First-principles data

| Crystal | Space group | Case | Method | Remark | Result |
|---|---|---|---|---|---|
| isolated system of one neutral nitrogen atom and one neutral iron atom | - | lowest-energy electronic solution found, head-on encounter, energy as E_CM | scalar-relativistic PBE0 | not checked against measurements | closest-approach distance at 1 eV 1.240 angstrom; closest-approach distance at 3 eV 1.175 angstrom; closest-approach distance at 10 eV 1.050 angstrom; closest-approach distance at 30 eV 0.891 angstrom; closest-approach distance at 100 eV 0.701 angstrom; closest-approach distance at 300 eV 0.537 angstrom |
| lone Rh adatom on a suspended 1H-MoS2 sheet, one layer thick, where the three S columns around one ring are vacant | - | - | HSE06+rVV10 on r2SCAN+rVV10 geometries | not checked against measurements; assumes that the spin changes freely; leaving the opening costs more | energy barrier for passing through the monolayer from the landing site 0.82 eV |
| α-Al2O3 | R-3c | Pt_Al center, 1×10²⁰ cm⁻³ of defects in the +1 charge state, neglecting phonon-carrier scattering | PBEsol (partly with r2SCAN force constants) + T-matrix and Boltzmann transport | the same calculation in r2SCAN missed its lab check on dopants that give free carriers; the defect's scattering is probably a little low | avg. phonon-defect scattering rate (ΔIFC only, f = 2 THz) 0.32 ns⁻¹; avg. phonon-defect scattering rate (ΔIFC only, f = 3 THz) 1.7 ns⁻¹; avg. phonon-defect scattering rate (ΔIFC only, f = 4 THz) 5.3 ns⁻¹; avg. phonon-defect scattering rate (ΔIFC only, f = 6 THz) 25 ns⁻¹; avg. phonon-defect scattering rate (ΔIFC only, f = 8 THz) 40 ns⁻¹; avg. phonon-defect scattering rate (ΔIFC only, f = 12 THz) 96 ns⁻¹ |
| AlN | P6_3mc | brittle cleavage along a (10-10) sheet of B solutes occupying Al lattice sites, WZ phase, B coverage of the plane 1.62 nm⁻² = 1 per 4 primitive surface cells, cell charge q = 0, interlayer distance at the cut 1.79 Å, both surfaces Al–N terminated | HSE06 on r2SCAN geometries | not checked against measurements; may depend on the slab's thickness | relaxed ΔW_sep per B atom (bulk-to-surface E_seg, negative if embrittling) -2.33 eV; relative change in relaxed cleavage energy compared with the pristine crystal -12.9 %; relaxed work of separation W_sep (both surfaces combined) 4.07 J m-2 |
| amorphous In-Ga-Zn oxide (In:Ga:Zn = 1:3:6) | - | O atom (neighbours Zn at 1.86 Å (which has 3 O), Ga at 1.89 Å (4 O), Zn at 1.95 Å (3 O), Zn at 2.17 Å (3 O); 2.7 Å from the defect) at an O vacancy (charge 0; the missing O was bonded to 1 Ga and 2 Zn; nearest metals Zn at 1.6 Å, Ga at 1.6 Å, Zn at 2.2 Å, Zn at 2.6 Å and Ga at 3.3 Å) | LAK ΔSCF on r2SCAN geometries | not checked against measurements; a learned potential made the glass | O 1s core-level shift (CLS) from the mean O binding energy in the pristine film 0.52 eV |
| α-cristobalite SiO2(101) terminated by 4.9 non-geminal single silanol groups per nm² | - | reaction O-H* + Ta(NMe2)5 → O-Ta(NMe2)4* + HNMe2 (first ligand exchange), A = 1.63 nm² per surface cell | ωB97M-V//r2SCAN+rVV10 | not checked against measurements | pre-reaction adsorption energy, negative when bound -0.95 eV; energy of reaction between isolated reactants and isolated products -1.22 eV; reaction energy at the most stable site found, from separated reactants to separated products -1.59 eV; reaction energy from separated reactants to adsorbed products, before desorption -2.05 eV; desorption energy of the gaseous product 0.84 eV |
| otherwise H-covered Si(001)-2×1, with one As atom just under the site | - | reaction Cl* + H* → HCl(g) (recombinative desorption) at the two atoms of one dimer (Si-Cl and Si-H), 2.36 nm² cell | rev-vdW-DF2//r2SCAN+rVV10 | r2SCAN+rVV10 missed its lab check on barriers | E_a 1.96 eV; energy barrier of the reverse surface reaction, from adsorbed products 0.11 eV |
| PtLaSi2 | Cmcm | r2SCAN cell and atomic positions, with b > a > c | GGA-PBEsol | - | a-axis ρ₀λ figure of merit in the constant-mean-free-path approximation 13.7 ×10⁻¹⁶ Ω m²; ρλ along the b axis at constant λ 29.5 ×10⁻¹⁶ Ω m²; ρλ along the c axis at constant λ 14.0 ×10⁻¹⁶ Ω m²; ratio λ/⟨σ⟩ of mean free path to direction-averaged conductivity (constant λ) 16.8 ×10⁻¹⁶ Ω m² |
| CCHCCHCHCC on O-precovered Ru(0001) (7.9 O/nm²) | - | in-plane cell area 1.02 nm² | optB88-vdW//rev-vdW-DF2 | the same calculation in rev-vdW-DF2 missed its lab check on clean surfaces | E_form using CH4 gas and H2 gas as references 9.74 eV; change in adsorbate binding energy from the clean surface (positive = weakened, negative = strengthened) 2.42 eV |
| cubic zinc-blende AlN with 4.17% of the cations substituted by Sc | - | zero external stress, random alloy modelled by one Al46Sc2N48 SQS | r²SCAN | - | lattice parameter a 4.392 angstrom |
| elementary step IrH(PF3)2* → IrH(PF3)* + PF3* on Si-terminated IrSi(011) (b < a < c setting) | - | - | rev-vdW-DF2 | - | Ir-P bond length in the transition state (breaking bond) 3.12 angstrom; modulus of the imaginary harmonic frequency of the transition structure on a rigid slab 73 cm^-1; total net Bader charge of the adsorbed species in the TS geometry -0.64 e; zero-point energy correction to the forward activation energy -0.03 eV |
| Dy2O3 | Ia-3 | S on O's site | r²SCAN | 4f moments left out | unpaired electron count at charge +6 0.0; unpaired electron count at charge +4 0.0; unpaired electron count at charge +2 0.0; unpaired electron count at charge 0 0.0; unpaired electron count at charge -1 1; S site-projected magnetic moment inside the PAW augmentation sphere, defect charge -1 0.01 Bohr magnetons |
| 180° domain wall on the (11-20) plane in wurtzite Al0.667Ga0.333N | - | {11-20} inversion domain boundary, 240 sites, one random draw of the alloy disorder | r2SCAN+rVV10 | - | a-axis length of the single-domain crystal 3.127 angstrom; monodomain lattice parameter c 5.048 angstrom |
| GaInZnO4 | R3m | Ge_In center, ordered cell, defect charge +1, defect density 1e20 cm⁻³, scattering by free carriers not included | PBEsol (partly with r2SCAN force constants) + T-matrix and Boltzmann transport | the same calculation in r2SCAN missed its lab check on dopants that give free carriers; the defect's scattering is probably a little low; the real, disordered material conducts heat much less well | average rate of phonon scattering by defects at 0.5 THz 0.0089 ns⁻¹; average rate of phonon scattering by defects at 1 THz 0.13 ns⁻¹; average rate of phonon scattering by defects at 1.5 THz 0.63 ns⁻¹; average rate of phonon scattering by defects at 2 THz 1.6 ns⁻¹; average rate of phonon scattering by defects at 3 THz 19 ns⁻¹; average rate of phonon scattering by defects at 4 THz 53 ns⁻¹ |
| W | Pm-3n | O migration by the interstitial mechanism | r2SCAN+rVV10 on rescaled r2SCAN geometries | the same calculation in r2SCAN missed its lab check on diffusivities | migration barrier for 3D diffusion without ZPE correction 1.22 eV; 3D diffusion barrier with r2SCAN zero-point correction 1.20 eV |
| 4H-Ag | P6_3/mmc | r2SCAN-relaxed structure | LAK | - | G/A (ballistic) across (0001) 0.855 ×10¹⁵ S/m²; G/A (ballistic) across (10-10) 0.860 ×10¹⁵ S/m²; G/A (ballistic) across (11-20) 0.912 ×10¹⁵ S/m²; G/A (ballistic) across (10-11) 0.862 ×10¹⁵ S/m² |
| native cobalt oxide, modelled as wurtzite CoO(0001) with 5.7 bridging OH/nm² | - | tetraisopropoxohafnium adsorbed, 10 Pa gas pressure, 1.40 nm² cell | transition-state theory on optB88-vdW//r2SCAN+rVV10 | not checked against measurements; includes a rearrangement of the surface; this method nearly closes the oxide's gap | log10 θ_mol,eq (fractional, non-reactive) at 250 °C 0.0 |
| gas-phase dissociative ionization e⁻ + TiCl2(NMe2)2 → TiCl2(NMe2) + NMe2⁺ + 2 e⁻ | - | - | PBE0-D3(BJ)//ωB97X-D3(BJ) | not checked against measurements; a ground state's spin is unsure; the ion is taken intact, though it has a lower isomer | thermochemical threshold at 0 K 11.72 eV |
| surface dissociation step CH3CH2CH3* + * → CH3CHCH3* + H* on Ni/Si-terminated NiSi(111) | - | - | rev-vdW-DF2 | - | C-H bond length in the transition state (breaking bond) 1.51 angstrom; modulus of the imaginary harmonic frequency of the transition structure on a rigid slab 1173 cm^-1; total net Bader charge of the adsorbed species in the TS geometry -0.33 e; zero-point energy correction to the forward activation energy -0.15 eV |
| gaseous WF(OH)⁺ | - | quartet, cation of: fluoro(hydroxo)tungsten | ωB97X-D3(BJ) | - | W Hirshfeld charge 1.04 e; F Hirshfeld charge -0.12 e; OH group charge (Hirshfeld) 0.07 e; W Hirshfeld spin population 3.00; F Hirshfeld spin population 0.01; Hirshfeld spin density on the hydroxide ligand -0.01 |
| InP(110) slab, initially bare, with F surface coverage of 5.4 atoms per square nanometre | - | reaction 1/2 F2(g) → F(surface), surface area of 1.47 nm² per cell | rev-vdW-DF2//r2SCAN+rVV10 | r2SCAN+rVV10 missed its lab check on metals; a rebuilt layer, which a real surface needn't reach | mean ΔE_rxn from zero up to this coverage -3.29 eV; average ΔE of reaction over the coverage range from 4.1 per nm² to the present coverage -3.32 eV |
| reaction Al(C2H5)3* + TiCpCl3* → Al(C2H5)3Cl* + TiCpCl2* on Al-terminated γ-TiAl(110) | - | - | RPBE//rev-vdW-DF2 | this method puts whole depositions too far uphill; may include the slab's own magnetism | reaction energy with each species adsorbed separately -0.70 eV |
| the gas-phase dissociation MoCl4(NCMe)⁻ → MoCl3(NCMe)⁻ + Cl | - | NCMe: acetonitrile | ωB97M-V//ωB97X-D3(BJ) | not checked against measurements | ΔE_diss(0 K) 3.62 eV |
| D513 Ni2Al3(11-20) / 7.4 O atoms per nm² / D513 Ni2Al3(11-20) junction | - | written bottom/top, parallel close-packed rows | RPBE | the same calculation in r2SCAN missed its lab check; an idealized interface; a lower structure may exist | work of separation at the weakest cut 2.22 J m-2 |
| bare Cu(111) surface | - | reaction RuO4 → RuO3* + O* at a full inhibitor layer of aniline (bound by aniline → C6H6N* + ½ H2; 5.4 per nm²), 10 Pa gas pressure, 1.48 nm² cell | transition-state theory on r2SCAN+rVV10 | not checked against measurements; from a constrained structure, not a true saddle; the final products' energy is unknown; the top may be a constrained point on the way into the layer; with estimated vibrations | log10 of the site-normalised net rate (s⁻¹) at 150 °C, parallel reactions not considered -35.2; log10 of the site-normalised net rate (s⁻¹) at 250 °C, parallel reactions not considered -28.4; log10 of the site-normalised net rate (s⁻¹) at 350 °C, parallel reactions not considered -23.7 |
| amorphous mixed oxide of indium, gallium and zinc in the atomic proportions 1:1:2 | - | nearest metal to an H on metal at interstitial H (charge -1) | LAK on r2SCAN geometries | such values missed their lab check; a learned potential made the glass; some sites include a lasting rearrangement of the glass; most sites probably have a lower form | zinc-67 quadrupolar coupling magnitude C_Q averaged across 14 sites where the atom is zinc 24.4 MHz; ⁶⁷Zn NMR quadrupolar coupling magnitude abs(C_Q), lowest of 14 Zn sites 6.0 MHz; ⁶⁷Zn C_Q magnitude (max of 14 Zn sites) 44.8 MHz; standard deviation (1σ) of the magnitude of the ⁶⁷Zn quadrupolar coupling constant C_Q over 14 Zn sites 10.1 MHz; size of the quadrupole coupling C_Q of ⁶⁷Zn (mean over the 9 sites where it's bonded to 3 O and 1 H) 27.1 MHz; size of the quadrupole coupling C_Q of ⁶⁷Zn (mean over the 4 sites where it's bonded to 4 O and 1 H) 21.2 MHz |
| gaseous Co(SiH3)(CO)2 | - | - | PW6B95-D3(BJ)//ωB97X-D3(BJ) | a ground state's spin is unsure | singlet energy relative to the triplet 24.6 kJ mol⁻¹ |
| a 4-atom Cu cluster on Mo(110), with half a layer of O in threefold hollows (2×1) | - | unreacted with the surface | GGA-PBEsol | the same calculation in r2SCAN+rVV10 missed its lab check; a larger cell may hold a lower, longer shape | energy of the heaped or upright form less the flat-lying form 0.61 eV |
| isolated system of one neutral helium atom and one neutral tungsten atom | - | lowest-energy state found, classical scattering from the repulsive branch, as a function of c.m. collision energy | scalar-relativistic MP2 | not checked against measurements | diffusion cross section at 100 eV 1.71 Å²; diffusion cross section at 300 eV 0.898 Å²; diffusion cross section at 1000 eV 0.387 Å²; diffusion cross section at 3000 eV 0.156 Å² |
| Si dangling bond with two N and one O back bonds near the Si(001)/Si2N2O interface | - | 3.5 Å into the amorphous Si2N2O from interface 1, total charge +1, reaction: among the atoms of Si-H + H on an anion, a step that breaks O-H and forms H-H | HSE | one path at one site in one model; the H2 is bound to the site; the end is hardly a minimum; not checked against measurements | E_FS − E_IS 0.66 eV |
| polar Pca2₁ phase of HfO2 with 6.25 cat.% Al and 6.25 cat.% Ta | - | zero external stress, single Hf28Al2Ta2O64 SQS cell, concerted ferroelectric switching via tetragonal geometry | HSE06 on r2SCAN+rVV10 geometries | the tetragonal structure is distorted | calculated bandgap energy (at the transition state) 5.49 eV |
| the reaction Rh(chd)* → Rh* + chd* on Rh(211) | - | chd: 1,3-cyclohexadiene | harmonic transition-state theory on optB88-vdW//rev-vdW-DF2 | the same calculation in rev-vdW-DF2 missed its lab check on barriers | log10 k_fwd (s⁻¹) at 200 °C 4.1; log10 k_fwd (s⁻¹) at 300 °C 5.5; log10 k_fwd (s⁻¹) at 400 °C 6.6; common logarithm of the rate constant of the back reaction in s⁻¹ per site, at 300 °C and unit coverages 5.2 |